Simulation summary

## Ba2Ag5BiS6 (space group C2/m)
r2SCAN+D3(BJ)-ATM results
average electronic part of the relative permittivity: 7.620
orientationally averaged refractive index in the long-wavelength limit: 2.760

## RbScO2 (space group P63/mmc)
HSE06 hybrid DFT results
computed band-gap energy: 5.09 eV

## Ga2BiSb (space group P-4m2)
GGA-PBEsol results
highest phonon frequency at q = 0 for the cell used in the calculation: 203.1 1/cm
excess enthalpy over a mechanical mixture of F-43m GaSb and F-43m GaBi: 7.039 meV atom⁻¹

## HgPdAu6 (space group I4/mmm)
GGA-PBEsol results
remark: without LO-TO splitting
ω_max(Γ): 152 1/cm

## Ba3Al2Zn (space group P4/mmm)
PET-OMAD-S (machine-learned potential) results
elastic constant C44: 21.94 GPa
Voigt-Reuss-Hill Poisson ratio ν_VRH: 0.273

## LaIrZn (space group P-6m2)
WC results
density of states within about 0.2 eV of the Fermi energy: 0.499 states/eV per atom

## CaFe2O4-type SrSc2O4
GGA-PBEsol results
average electronic part of the relative permittivity: 4.585
orientationally averaged refractive index in the long-wavelength limit: 2.141

## Ba3GeO (space group Imma)
MACE-MPA-0 (machine-learned potential) results
cell volume per atom: 31.8 Å³ per atom

## tetragonal AgGaS2
DFT-LDA results
lowest zone-centre optic mode frequency (negative when imaginary): 36.11 1/cm

## Hg3ZnSeTe3 (space group Pmm2), (001) biaxial strain, ε = +0.8%
GAM results
strain-induced change in total energy: 0.370 meV atom⁻¹
mean in-plane stress (negative in compression): 0.279 GPa

## Mg3PtSi3Ge2 (space group P-62m)
PET-OMAD-S (machine-learned potential) results
cell volume per atom: 17.0 Å³ per atom

## Cu2Al3 (space group P-3m1), +2% strain applied along the [11-20] axis
HSE06 hybrid DFT results
computed band-gap energy: 0.00 eV

## LaYNi4In2 (space group P-6m2)
HSE06 hybrid DFT results
cell volume per atom: 18.8 Å³ per atom

## SbAlO3 (space group Pm-3m)
GW (G₀W₀@HSE06) results
computed direct gap Eg,dir: 1.897 eV

## In2ZrF6 (space group C2/m)
GGA-PBEsol results
cell volume per atom: 19.1 Å³ per atom

## Sn3Pt2S8Se2 (space group P3m1), -1.5% uniaxial strain along [11-20], other dimensions held
DD-r2SCANH results
computed direct gap Eg,dir: 2.182 eV